{"compound": "Cs2PdI2Br4", "space_group": "I4/mmm", "system": "electrons", "method": "r²SCAN+SOC", "remark": "The undoped crystal's own electrons and holes change the coefficient by 10 μV/K or more up to 10¹⁸ per cm³ at 600 K and up to 10¹⁹ at 900 K, and the second set's often at heavier doping and lower temperature too. Those values hang on the gap, and on giving electrons and holes the same relaxation time. r2SCAN usually makes a gap too narrow. HSE06 gives these bands a gap of 1.02 eV", "maximum power factor per unit relaxation time (PF/τ) for Seebeck magnitudes ≥ 100 μV/K at 300 K [×10¹⁰ W/(m K² s)]": 12}
{"compound": "Ba₅Sb₄", "space_group": "Cmce, orthorhombic", "system": "valence-band holes", "method": "HSE06+SOC", "peak thermoelectric power factor per relaxation time at 300 K [×10¹⁰ W/(m K² s)]": 4.9, "peak thermoelectric power factor per relaxation time at 600 K [×10¹⁰ W/(m K² s)]": 9.5, "peak thermoelectric power factor per relaxation time at 900 K [×10¹⁰ W/(m K² s)]": 12}
{"compound": "ordered Ba₀.₂₅Sr₀.₇₅TiO₃", "space_group": "I4mm, tetragonal", "system": "valence-band holes", "method": "r²SCAN+SOC", "peak thermoelectric power factor per relaxation time at 300 K [×10¹⁰ W/(m K² s)]": 18, "peak thermoelectric power factor per relaxation time at 600 K [×10¹⁰ W/(m K² s)]": 50, "peak thermoelectric power factor per relaxation time at 900 K [×10¹⁰ W/(m K² s)]": 73}
{"compound": "cubic zirconium oxysulfide", "system": "CB electrons", "method": "HSE06+SOC", "peak thermoelectric power factor per relaxation time at 300 K [×10¹⁰ W/(m K² s)]": 19, "peak thermoelectric power factor per relaxation time at 600 K [×10¹⁰ W/(m K² s)]": 42, "peak thermoelectric power factor per relaxation time at 900 K [×10¹⁰ W/(m K² s)]": 61}